DFT results

Compound  Space group  Method  Magnetization M [μB/atom]
MoHfO5  P4_12_12, No. 92  r2SCAN+rVV10  0.0